{"formula": "F5 H1 Pb1", "sg": "C2/c, no. 15", "xc": "r²SCAN+SOC", "valence-band spin-splitting energy [meV]": 0.00, "k-linear spin-splitting coefficient of the valence band [eV Å]": 0.00, "spin-orbit-induced spin splitting in the conduction band [meV]": 0.00, "coefficient α of the linear-in-k spin splitting in the conduction band [eV Å]": 0.00}
{"formula": "Ra3 Sr1 Te4", "sg": "Cmmm, no. 65", "xc": "r²SCAN+SOC", "valence-band spin-splitting energy [meV]": 0.00, "k-linear spin-splitting coefficient of the valence band [eV Å]": 0.00, "spin-orbit-induced spin splitting in the conduction band [meV]": 0.00, "coefficient α of the linear-in-k spin splitting in the conduction band [eV Å]": 0.00}
{"formula": "Cs1 K1 O5 Rb2 Sb2", "sg": "Cm, no. 8", "xc": "r²SCAN+SOC", "valence-band spin-splitting energy [meV]": 0.00, "spin-orbit-induced spin splitting in the conduction band [meV]": 0.00}
{"formula": "Sr5SnTe6", "sg": "C2/m", "xc": "r²SCAN+SOC", "valence-band spin-splitting energy [meV]": 0.00, "k-linear spin-splitting coefficient of the valence band [eV Å]": 0.00, "spin-orbit-induced spin splitting in the conduction band [meV]": 0.00, "coefficient α of the linear-in-k spin splitting in the conduction band [eV Å]": 0.00}
{"formula": "Cs1 F12 In3 Tl2", "sg": "R-3m, no. 166", "xc": "r²SCAN+SOC", "valence-band spin-splitting energy [meV]": 0.00, "k-linear spin-splitting coefficient of the valence band [eV Å]": 0.00, "spin-orbit-induced spin splitting in the conduction band [meV]": 0.00, "coefficient α of the linear-in-k spin splitting in the conduction band [eV Å]": 0.00}
{"formula": "Ba4 Ca1 O15 Ti5", "sg": "P4/mmm, no. 123", "xc": "r²SCAN+SOC", "valence-band spin-splitting energy [meV]": 0.00, "k-linear spin-splitting coefficient of the valence band [eV Å]": 0.00, "spin-orbit-induced spin splitting in the conduction band [meV]": 0.00, "coefficient α of the linear-in-k spin splitting in the conduction band [eV Å]": 0.00}
{"formula": "dipotassium imidodisulfate", "sg": "C2/c, no. 15", "xc": "r²SCAN+SOC", "valence-band spin-splitting energy [meV]": 0.00, "k-linear spin-splitting coefficient of the valence band [eV Å]": 0.00, "spin-orbit-induced spin splitting in the conduction band [meV]": 0.00, "coefficient α of the linear-in-k spin splitting in the conduction band [eV Å]": 0.00}
{"formula": "lanthanum indate", "sg": "Imma, no. 74", "xc": "r²SCAN+SOC", "valence-band spin-splitting energy [meV]": 0.00, "k-linear spin-splitting coefficient of the valence band [eV Å]": 0.00, "spin-orbit-induced spin splitting in the conduction band [meV]": 0.00, "coefficient α of the linear-in-k spin splitting in the conduction band [eV Å]": 0.00}
{"formula": "Ba3Co2O8", "sg": "R-3m", "xc": "r²SCAN+SOC", "valence-band spin-splitting energy [meV]": 0.00, "k-linear spin-splitting coefficient of the valence band [eV Å]": 0.00, "spin-orbit-induced spin splitting in the conduction band [meV]": 0.00, "coefficient α of the linear-in-k spin splitting in the conduction band [eV Å]": 0.00}
{"formula": "Bi2 K3 S6 Sc1", "sg": "C2/m, no. 12", "xc": "r²SCAN+SOC", "valence-band spin-splitting energy [meV]": 0.00, "k-linear spin-splitting coefficient of the valence band [eV Å]": 0.00, "spin-orbit-induced spin splitting in the conduction band [meV]": 0.00, "coefficient α of the linear-in-k spin splitting in the conduction band [eV Å]": 0.00}
{"formula": "As2 Ba2 Mg1", "sg": "P21/c, no. 14", "xc": "r²SCAN+SOC", "valence-band spin-splitting energy [meV]": 0.00, "k-linear spin-splitting coefficient of the valence band [eV Å]": 0.00, "spin-orbit-induced spin splitting in the conduction band [meV]": 0.00, "coefficient α of the linear-in-k spin splitting in the conduction band [eV Å]": 0.00}
{"formula": "La1 O6 Ta1 Te1", "sg": "P-1, no. 2", "xc": "r²SCAN+SOC", "valence-band spin-splitting energy [meV]": 0.00, "k-linear spin-splitting coefficient of the valence band [eV Å]": 0.00, "spin-orbit-induced spin splitting in the conduction band [meV]": 0.00, "coefficient α of the linear-in-k spin splitting in the conduction band [eV Å]": 0.00}
{"formula": "Ag1 F12 Ga3 K2", "sg": "R-3m, no. 166", "xc": "r²SCAN+SOC", "valence-band spin-splitting energy [meV]": 0.00, "k-linear spin-splitting coefficient of the valence band [eV Å]": 0.00, "spin-orbit-induced spin splitting in the conduction band [meV]": 0.00, "coefficient α of the linear-in-k spin splitting in the conduction band [eV Å]": 0.00}
{"formula": "Au3 Fr1 Rb2 Sb2", "sg": "R-3m, no. 166", "xc": "r²SCAN+SOC", "valence-band spin-splitting energy [meV]": 0.00, "k-linear spin-splitting coefficient of the valence band [eV Å]": 0.00, "spin-orbit-induced spin splitting in the conduction band [meV]": 0.00, "coefficient α of the linear-in-k spin splitting in the conduction band [eV Å]": 0.00}
{"formula": "Al1 Ga1 In2 S6", "sg": "C2/c, no. 15", "xc": "r²SCAN+SOC", "valence-band spin-splitting energy [meV]": 0.00, "k-linear spin-splitting coefficient of the valence band [eV Å]": 0.00, "spin-orbit-induced spin splitting in the conduction band [meV]": 0.00, "coefficient α of the linear-in-k spin splitting in the conduction band [eV Å]": 0.00}
{"formula": "Cd1 Cs2 F5 Rb1", "sg": "Immm, no. 71", "xc": "r²SCAN+SOC", "valence-band spin-splitting energy [meV]": 0.00, "k-linear spin-splitting coefficient of the valence band [eV Å]": 0.00, "spin-orbit-induced spin splitting in the conduction band [meV]": 0.00, "coefficient α of the linear-in-k spin splitting in the conduction band [eV Å]": 0.00}
{"formula": "InGaTeO6", "sg": "P-31c", "xc": "r²SCAN+SOC", "valence-band spin-splitting energy [meV]": 0.00, "k-linear spin-splitting coefficient of the valence band [eV Å]": 0.00, "spin-orbit-induced spin splitting in the conduction band [meV]": 0.00, "coefficient α of the linear-in-k spin splitting in the conduction band [eV Å]": 0.00}
{"formula": "C6H10N2S2", "sg": "C2/c", "xc": "r²SCAN+SOC", "valence-band spin-splitting energy [meV]": 0.00, "k-linear spin-splitting coefficient of the valence band [eV Å]": 0.00, "spin-orbit-induced spin splitting in the conduction band [meV]": 0.00, "coefficient α of the linear-in-k spin splitting in the conduction band [eV Å]": 0.00}
{"formula": "BaTeO3", "sg": "Pnma", "xc": "r²SCAN+SOC", "valence-band spin-splitting energy [meV]": 0.00, "k-linear spin-splitting coefficient of the valence band [eV Å]": 0.00, "spin-orbit-induced spin splitting in the conduction band [meV]": 0.00, "coefficient α of the linear-in-k spin splitting in the conduction band [eV Å]": 0.00}
{"formula": "Hf1 Li2 Rh2 Sn2 Ti1", "sg": "P-4m2, no. 115", "xc": "r²SCAN+SOC", "valence-band spin-splitting energy [meV]": 38, "spin-orbit-induced spin splitting in the conduction band [meV]": 0.00}
{"formula": "As2 Cs2 Si1", "sg": "Ibam, no. 72", "xc": "r²SCAN+SOC", "valence-band spin-splitting energy [meV]": 0.00, "k-linear spin-splitting coefficient of the valence band [eV Å]": 0.00, "spin-orbit-induced spin splitting in the conduction band [meV]": 0.00, "coefficient α of the linear-in-k spin splitting in the conduction band [eV Å]": 0.00}
{"formula": "Ba4BiAsO", "sg": "Cmcm", "xc": "r²SCAN+SOC", "valence-band spin-splitting energy [meV]": 0.00, "k-linear spin-splitting coefficient of the valence band [eV Å]": 0.00, "spin-orbit-induced spin splitting in the conduction band [meV]": 0.00, "coefficient α of the linear-in-k spin splitting in the conduction band [eV Å]": 0.00}
{"formula": "RbIF4", "sg": "C2/c", "xc": "r²SCAN+SOC", "valence-band spin-splitting energy [meV]": 0.00, "k-linear spin-splitting coefficient of the valence band [eV Å]": 0.00, "spin-orbit-induced spin splitting in the conduction band [meV]": 0.00, "coefficient α of the linear-in-k spin splitting in the conduction band [eV Å]": 0.00}
{"formula": "cesium guanidinate", "sg": "Pnma, no. 62", "xc": "r²SCAN+SOC", "valence-band spin-splitting energy [meV]": 0.00, "k-linear spin-splitting coefficient of the valence band [eV Å]": 0.00, "spin-orbit-induced spin splitting in the conduction band [meV]": 0.00, "coefficient α of the linear-in-k spin splitting in the conduction band [eV Å]": 0.00}
{"formula": "parapierrotite (TlSb5S8)", "xc": "r²SCAN+SOC", "valence-band spin-splitting energy [meV]": 4, "spin-orbit-induced spin splitting in the conduction band [meV]": 57}
{"formula": "Cs4 H5 Rb1", "sg": "R-3m, no. 166", "xc": "r²SCAN+SOC", "valence-band spin-splitting energy [meV]": 0.00, "k-linear spin-splitting coefficient of the valence band [eV Å]": 0.00, "spin-orbit-induced spin splitting in the conduction band [meV]": 0.00, "coefficient α of the linear-in-k spin splitting in the conduction band [eV Å]": 0.00}
{"formula": "KLiGa2H8", "sg": "R-3", "xc": "r²SCAN+SOC", "valence-band spin-splitting energy [meV]": 0.00, "k-linear spin-splitting coefficient of the valence band [eV Å]": 0.00, "spin-orbit-induced spin splitting in the conduction band [meV]": 0.00, "coefficient α of the linear-in-k spin splitting in the conduction band [eV Å]": 0.00}
{"formula": "Ag1 Te1 Tl1", "sg": "Pnma, no. 62", "xc": "r²SCAN+SOC", "valence-band spin-splitting energy [meV]": 0.00, "k-linear spin-splitting coefficient of the valence band [eV Å]": 0.00, "spin-orbit-induced spin splitting in the conduction band [meV]": 0.00, "coefficient α of the linear-in-k spin splitting in the conduction band [eV Å]": 0.00}
{"formula": "N2 S1 Zr2", "sg": "P-3m1, no. 164", "xc": "r²SCAN+SOC", "valence-band spin-splitting energy [meV]": 0.00, "k-linear spin-splitting coefficient of the valence band [eV Å]": 0.00, "spin-orbit-induced spin splitting in the conduction band [meV]": 0.00, "coefficient α of the linear-in-k spin splitting in the conduction band [eV Å]": 0.00}
{"formula": "Sr2SnBiP", "sg": "P21/m", "xc": "r²SCAN+SOC", "valence-band spin-splitting energy [meV]": 0.00, "k-linear spin-splitting coefficient of the valence band [eV Å]": 0.00, "spin-orbit-induced spin splitting in the conduction band [meV]": 0.00, "coefficient α of the linear-in-k spin splitting in the conduction band [eV Å]": 0.00}
{"formula": "Ga2 Se2 Te1", "sg": "Cc, no. 9", "xc": "r²SCAN+SOC", "valence-band spin-splitting energy [meV]": 44, "k-linear spin-splitting coefficient of the valence band [eV Å]": 0.54, "spin-orbit-induced spin splitting in the conduction band [meV]": 0.00, "coefficient α of the linear-in-k spin splitting in the conduction band [eV Å]": 0.19}
{"formula": "C8H8FNO2", "sg": "P21/c, no. 14", "xc": "r²SCAN+SOC", "valence-band spin-splitting energy [meV]": 0.00, "k-linear spin-splitting coefficient of the valence band [eV Å]": 0.00, "spin-orbit-induced spin splitting in the conduction band [meV]": 0.00, "coefficient α of the linear-in-k spin splitting in the conduction band [eV Å]": 0.00}